At the optB86b-vdW on r2SCAN geometries level, an interstitial Au atom in ZrB2 (P6/mmm) (remark: not checked against measurements; may not be converged with the cell's size; it pushes an atom of B off its site) shows an E_sol(Au) vs. bulk Au of 8.83 eV.

At the r²SCAN level, a substitutional La impurity at the Zr site in monoclinic ZrO2 (P2_1/c) (overall spin moment 2 μB when the defect charge is +1, 1 μB when it is 0) (remark: the same atoms are lower as another defect; one charge would lose its carrier to a band; the host itself traps this carrier about as well; this method missed its lab check) shows a charge-state transition level (0/+) referenced to the VBM of -0.12 eV and a charge-state transition level (0/+) under the CBM of 4.27 eV.

According to HSE06 on r2SCAN geometries, an O vacancy (charge +1) in amorphous multicomponent oxide with In, Ga and Zn cations in a mole ratio of 1:1:2 (remark: not checked against measurements; a learned potential made the glass; such forms are almost never the stable ones; some sites may ionize in a larger cell; some sites aren't minima in HSE06) has a site-averaged root-mean-square width of the overall ESR hyperfine envelope from In, Ga and H nuclei (37 sites) of 181.0 mT, an rms width of the whole ESR spectrum from In, Ga and H hyperfine splittings (smallest of 37 sites) of 16.2 mT, a highest root-mean-square width of the overall ESR hyperfine envelope from In, Ga and H nuclei among 37 sites of 557.2 mT and a spread in overall ESR rms width from combined In, Ga and H hfs (1σ over 37 sites) of 162.3 mT.

At the r²SCAN level, rutile-phase GeO2 (space group P42/mnm) with 2.08% of the Ge atoms replaced by Ta (7.5×10²⁰ cm⁻³) (neutral dopants in a periodic supercell, undoped r2SCAN lattice parameters, without SOC) (remark: not checked against measurements; dopant states pin the Fermi level, so the carrier count is an estimate) shows an E − E_VBM of the second-lowest minority-spin Ta d level in the conduction band, band average of 5.26 eV, a band bottom of the second-lowest minority spin Ta d resonance in the conduction band relative to EV of 5.21 eV, a second-lowest minority-spin Ta-d level in the conduction band, top edge vs. VBM of 5.33 eV, an occupation of the second-lowest minority-spin Ta d level in the CB of 0.0 % and a fraction on Ta of the second-lowest minority-spin Ta d level in the conduction band of 70 %.

According to rev-vdW-DF2//r2SCAN+rVV10, the ligand transfer F* + BF2Cl → Cl* + BF3, which hands Cl to a top Si atom (originally bonded to 3 O and 1 F) on low-cristobalite SiO2(101) with 4.9 F per nm² (1.63 nm² slab cell) (remark: not checked against measurements) has an E_ads of the reactant prior to reaction (more negative = stronger binding) of -0.22 eV, a reaction energy from the separated reactants to the separated products of -0.11 eV, a ΔE_rxn (separated reactants → adsorbed products, before desorption) of -0.32 eV and an energy change on desorption of the gaseous product of 0.20 eV.

According to r2SCAN on HSE06 geometries, a substitutional Si impurity at the Y site in C-type Y2O3 (charge +2, spin 1/2, on the Y site with 6 O at a mean 2.28 Å, about C1 symmetry, nucleus: O with 1 Si at 1.68 Å and 3 Y at 2.48 to 2.78 Å, 2.75 Å from the atom with the most spin) (remark: in a test radical the isotropic part was over 25% off the all-electron value) has an isotropic ¹⁷O HFCC of -10.9 MHz and an anisotropic part b of the ¹⁷O hyperfine interaction (A∥ = a_iso + 2b) of -12.3 MHz.

At the ωB97M-V/SMD//B3LYP-D4 level, the second transition state in the aqueous cleavage of the Si-O bond of Si(OSiH3)(OH)2-OH (a cluster model of SiO2) by HF2⁻ with NH4⁺ (3 further explicit waters, etchant at 1 mol/L, its parts already together, associative path; at this point: H transfer) (remark: the vibrations don't confirm a saddle) shows a Wiberg bond index of the Si–O bond to the leaving group of 0.69, an IAO partial charge of the central Si of 1.91 e and an IAO partial charge of the leaving oxygen atom of -0.88 e.

At the HSE06 level, the O vacancy complexed with a substitutional N impurity at the O site in zircon (ZrSiO4) (charge 0, spin 1/2, about Cs symmetry, nucleus: Zr with 7 O at 2.06 to 2.24 Å, 3.76 Å from the atom with the most spin) (remark: this charge is never the stable one; the isotropic part is numerically unsure by about 3 MHz; the isotropic part lacks core polarization) shows a ⁹¹Zr hyperfine interaction tensor eigenvalue closest to zero of -14.9 MHz, an A(⁹¹Zr) principal value (middle in magnitude) of -18.2 MHz and an A(⁹¹Zr) principal value (largest in magnitude) of -36.1 MHz.